DFT results

Measurements on NaMnO2 (β, Pmmn) find a density of 4.2 g/cm³. At the r²SCAN+U level, sodium manganese(III) oxide (NaMnO2) in I4_1/amd, #141 shows a calculated density of 4.29 g/cm3 and a signed distance to the hull of all other phases (positive above) of 34 meV/atom.

At the DFT (PBE) level, CeOs3B2 in P6/mmm shows a calculated density of 14.92 g/cm3, a signed distance to the hull of all other phases (positive above) of 28 meV/atom, an energy of cohesion of 7.38 eV atom⁻¹ and a density of states at the Fermi level of 0.73 per eV per atom.

At the r²SCAN+rVV10 level, YBi2O4Cl in P4/mmm, #123 shows a calculated density of 7.66 g/cm3, a signed distance to the hull of all other phases (positive above) of -88 meV/atom and an energy of cohesion of 5.07 eV atom⁻¹.

According to DFT (r2SCAN), the La-Co-Zn compound La11Co5Zn3 in Cm, #8 has a calculated density of 6.73 g/cm3, an energy of cohesion of 3.80 eV atom⁻¹ and a density of states at the Fermi level of 0.83 per eV per atom.

Measurements on TiO2 (phase not stated) find a cohesive energy of 1913 kJ/mol (standard enthalpy of atomisation at 298 K). Measurements on TiO2 (α) find a density of 4.14 g/cm³. At the DFT (r2SCAN) level, titanium(IV) oxide (TiO2) in P2_1/c, #14 shows a calculated density of 4.30 g/cm3, a signed distance to the hull of all other phases (positive above) of 13 meV/atom and an energy of cohesion of 6.77 eV atom⁻¹.

At the r²SCAN+rVV10 level, the tantalum tungsten platinum selenide Ta11W3Pt2Se2 in P4mm, #99 shows a calculated density of 16.28 g/cm3, a signed distance to the hull of all other phases (positive above) of 61 meV/atom, an energy of cohesion of 7.83 eV atom⁻¹ and a density of states at the Fermi level of 0.60 per eV per atom.

At the r²SCAN+rVV10 level, the cesium lithium cadmium telluride CsLiCdTe2 in P4_2/mmc, #131 shows a calculated density of 5.06 g/cm3 and an energy of cohesion of 2.81 eV atom⁻¹.

In the lab, LiAlH4 (phase not stated) shows a density of 0.917 g/cm³ (298 K, monoclinic). At the DFT (r2SCAN) level, LAH (LiAlH4) in P2_1/c, #14 shows a calculated density of 1.24 g/cm3, a signed distance to the hull of all other phases (positive above) of -8 meV/atom and an energy of cohesion of 2.65 eV atom⁻¹.

In experiments on ZrBr2 (phase not stated), the density is 5 g/cm³. According to r²SCAN+rVV10, ZrBr2 in Pmn21 has a calculated density of 5.36 g/cm3 and an energy of cohesion of 4.48 eV atom⁻¹.

According to DFT (r2SCAN), the Ta-Ni-Bi compound Ta2Ni9Bi in I4/mmm, #139 has a calculated density of 12.09 g/cm3, a signed distance to the hull of all other phases (positive above) of 82 meV/atom, an energy of cohesion of 5.15 eV atom⁻¹ and a density of states at the Fermi level of 0.53 per eV per atom.

At the r²SCAN+rVV10 level, the Rb-Ag compound RbAg in Pm-3m, #221 shows a calculated density of 4.44 g/cm3, a signed distance to the hull of all other phases (positive above) of 201 meV/atom, an energy of cohesion of 1.80 eV atom⁻¹ and a density of states at the Fermi level of 0.11 per eV per atom.

According to DFT (r2SCAN), the manganese uranium nitride MnU4N5 in Immm, #71 has a calculated density of 12.97 g/cm3, a signed distance to the hull of all other phases (positive above) of 32 meV/atom, an energy of cohesion of 6.31 eV atom⁻¹ and a density of states at the Fermi level of 0.52 per eV per atom.

At the DFT (r2SCAN) level, Ti4AlCO2 in P63/mmc shows a calculated density of 4.75 g/cm3, a signed distance to the hull of all other phases (positive above) of 59 meV/atom, an energy of cohesion of 6.21 eV atom⁻¹ and a density of states at the Fermi level of 0.54 per eV per atom.

According to r²SCAN+U, CuNiO(SO4) in P-1, #2 has a calculated density of 4.15 g/cm3.

At the r²SCAN+rVV10 level, PaOF3 in C2/m, #12 shows a calculated density of 7.17 g/cm3 and an energy of cohesion of 6.43 eV atom⁻¹.

At the DFT (r2SCAN) level, the manganese selenide Mn3Se4 in I-42m, #121 shows a calculated density of 4.52 g/cm3, a signed distance to the hull of all other phases (positive above) of 157 meV/atom, an energy of cohesion of 3.50 eV atom⁻¹ and a density of states at the Fermi level of 0.47 per eV per atom.

At the r²SCAN+D3 level, Na2HfSe3 in C2/m shows a calculated density of 5.53 g/cm3 and a signed distance to the hull of all other phases (positive above) of -136 meV/atom.

According to DFT (r2SCAN), the strontium rhenium germanide SrRe2Ge2 in I4/mmm, #139 has a calculated density of 10.44 g/cm3, a signed distance to the hull of all other phases (positive above) of 262 meV/atom, an energy of cohesion of 5.01 eV atom⁻¹ and a density of states at the Fermi level of 0.64 per eV per atom.

According to DFT (PBE), the lutetium copper sulfide LuCuS2 in Pnma, #62 has a calculated density of 6.28 g/cm3, a signed distance to the hull of all other phases (positive above) of 6 meV/atom and an energy of cohesion of 4.79 eV atom⁻¹.

According to DFT-LDA, the iron aluminum germanide Fe3Al2Ge3 in P-1, #2 has a calculated density of 7.24 g/cm3 and a density of states at the Fermi level of 0.05 per eV per atom.

At the r²SCAN+rVV10 level, CaP2O4F4 in C2/c, #15 shows a calculated density of 2.87 g/cm3, a signed distance to the hull of all other phases (positive above) of -2 meV/atom and an energy of cohesion of 5.14 eV atom⁻¹.

According to DFT (PBE), SrSiN2 in P21/c has a calculated density of 4.22 g/cm3, a signed distance to the hull of all other phases (positive above) of -78 meV/atom and an energy of cohesion of 5.34 eV atom⁻¹.

At the r²SCAN+rVV10 level, Lu8B18O27Cl24 in P3 shows a calculated density of 3.48 g/cm3, a signed distance to the hull of all other phases (positive above) of 42 meV/atom and an energy of cohesion of 5.91 eV atom⁻¹.

According to DFT (r2SCAN), the zirconium titanium nitride ZrTi2N in Cmmm, #65 has a calculated density of 5.51 g/cm3, an energy of cohesion of 6.07 eV atom⁻¹ and a density of states at the Fermi level of 0.37 per eV per atom.